Calculated properties

HfO2/SiO2/(110) Si heterostructure, Hf atom (bonded to 5 O at 1.87 to 2.17 Å; 2.2 Å from the defect's centre; 0.4 Å into the amorphous SiO2 from the SiO2/HfO2 interface nearest the channel's upper face) at an O vacancy (charge +2; 1.5 Å into the amorphous HfO2 from the SiO2/HfO2 interface nearest the channel's upper face) in a stack; HSE (remark: one small model of the interface); intrinsic-atomic-orbital (IAO) charge of Hf (ground state) 1.69 e
orthorhombic Hf0.5Zr0.5O2(100) slab supported on non-crystalline SiO2, Hf atom (bonded to 6 O at 1.99 to 2.31 Å; 5.5 Å from the defect's centre; 1.4 Å into the orthorhombic Hf0.5Zr0.5O2 from the interface) at an O vacancy with added 2 H (charge +4; 0.4 Å into the amorphous SiO2 from the interface) in a stack; HSE (remark: one small model of the interface; the alloy is an ordered stand-in; the passivant doesn't stay bonded at the defect); intrinsic-atomic-orbital (IAO) charge of Hf (ground state) 1.59 e
interface model of monoclinic HfO2(001) on a-SiO2, Hf atom (bonded to 7 O at 2.00 to 2.80 Å; 4.0 Å from the defect's centre; 1.5 Å into the monoclinic HfO2 from the interface) at an O vacancy with added N (charge +3; 0.6 Å into the amorphous SiO2 from the interface) in a stack; HSE (remark: one small model of the interface; includes a wider rearrangement of the stack; atoms move off their sites; the atoms were relaxed in a higher electronic state); intrinsic-atomic-orbital (IAO) charge of Hf (ground state) 1.58 e